First-principles data

## Sc4SiS3 in I4/mmm, Ge_i
DFT-r2SCAN results
net cell magnetic moment change ΔM for one added Ge atom: 0.00 μB